Computed values

Compound	Space group	Case	Theory	Remark	Result	observed
SmRu₂Ge₂	#139	-	DFT (r2SCAN)	-	formation enthalpy -0.72 eV per atom	-
Mn₄Co₄Rh₄SnSb₃	#65	-	DFT (r2SCAN)	-	formation enthalpy -0.34 eV per atom	-
Ru₂PtZn₂Ga₄	#139	-	DFT (r2SCAN)	-	ρ_calc 10.58 g/cm3; energy of cohesion 3.97 eV per atom; density of states at the Fermi level 0.334 per eV per atom	-
CaMnSiO5	C2/c	-	DFT (r2SCAN)	-	elastic shear modulus 73 GPa; Young's modulus E 189 GPa	-
LiSn₂Te₃	#123	-	r²SCAN+rVV10	-	volume per atom 29.0 A^3/atom	-
V3AuC2	P63/mmc	-	DFT (r2SCAN)	-	ρ_calc 9.15 g/cm3; formation energy with respect to competing phases 48 meV per atom; energy of cohesion 5.93 eV per atom; density of states at the Fermi level 0.82 per eV per atom	-
ZnSnP₂	#160	(112̄0) surface	r²SCAN+rVV10	-	surface formation energy 0.90 J m⁻²	-
CsRbAg2PdTe3	Pbcm	(100) surface	RPBE	-	adsorption energy of intact O₂ (RPBE) -0.47 eV	-
Mg₃₂TeSe₂₅S₆	#187	-	a search for hops corrected in HSE06 (with a learned potential, which alone relaxed some or all structures)	-	V_Mg hopping barrier E_mig for the easiest percolating pathway at the HSE06 level 0.30 eV	-
Mg(OH)F	Pnma	-	DFT (r2SCAN)	-	ρ_calc 2.79 g/cm3; formation energy with respect to competing phases -5 meV per atom; energy of cohesion 4.56 eV per atom	Mg(OH)F (phase not stated): density 2.743 g/cm³ (X-ray density, X-ray cell volume)
Y₆CrO₁₂	#148	-	DFT (r2SCAN)	-	formation enthalpy -3.37 eV per atom	-
Bi₂O₃	#198	-	DFT (r2SCAN)	-	magnetization M 0.00 μB/atom	-
Cu₃PS₄	#121	-	DFT (r2SCAN)	-	formation enthalpy -0.36 eV per atom	-
Li₂V₇S₈	#164	-	DFT (r2SCAN)	-	max. atomic moment 2.30 μB; volume magnetization μ_0M 0.00 T; FM stabilisation energy against the most favourable competing order -297 meV per magnetic atom	-
KNa2Te	R3m	-	r²SCAN+rVV10	with most of the surface rearranged	surface energy weighted by Wulff facet area fractions 0.17 J m⁻²; area fraction of the dominant facet family in the Wulff shape 47 %; Wulff shape flatness 1.28; elongation of the equilibrium morphology 1; sphericity of the equilibrium crystal shape 0.90; formation energy E_f of 5 nm NPs -0.658 eV per atom	-
half-Heusler TaCoSn	F-43m	-	DFT (r2SCAN)	-	ρ_calc 11.48 g/cm3; formation energy with respect to competing phases -110 meV per atom; energy of cohesion 5.56 eV per atom	-